Fr2Cd2Te2S (space group C2/m)
functional: r2SCAN+rVV10
formation enthalpy: -0.97 eV/atom

Ag2CrBr6 (space group P-1)
functional: r2SCAN+U+rVV10
formation enthalpy: -0.62 eV/atom

Ba2InBiO (space group P21/m)
functional: r2SCAN+rVV10
C46: 2.4 GPa

RbBi2Br7 (space group P-1)
functional: r2SCAN+rVV10
average electron effective mass: 1.60 m0